Compound	Space group	Theory	Lattice constant a [Å]	Lattice constant b [Å]	Lattice constant c [Å]
ZnCoMg₂O₄	Pmm2, no. 25	DFT (PBEsol)	2.948	2.989	8.495